Simulation summary

r2SCAN+rVV10 predicts that tetragonal (P42/nmc) HfO2 with Sc on 12.5% of the cation sites and W on 6.25% of the cation sites (stress-free, one quasi-random Hf26Sc4W2O64 cell) (remark: the tetragonal cell is distorted, and is tetragonal only on average; the atoms moved further after the cell was relaxed, which leaves some stress) has a mean Bader charge of Sc of 2.14 e, a mean Bader charge of Hf of 2.74 e, a mean Bader charge of W of 3.14 e and a mean Bader charge of O of -1.34 e.
r2SCAN+rVV10 predicts that P21/c-phase Hf0.5Zr0.5O2 with 6.25% of the cation sites taken by Sc and 3.12% of the anion sites taken by H (zero stress, one Hf15Zr15Sc2O62H2 special quasirandom structure (SQS)) has a mean Bader charge of Sc of 2.11 e, a mean Bader charge of Hf of 2.72 e, a mean Bader charge of Zr of 2.68 e, a mean Bader charge of O of -1.35 e and a mean Bader charge of H of -0.63 e.